Computed values

## chalcopyrite cadmium germanium phosphide (I4̄2d, #122), -1.5% axial strain in the [001] direction
PET-OMat-S (machine-learned potential) results
remark: without LO-TO splitting
ω_max(Γ): 368 cm-1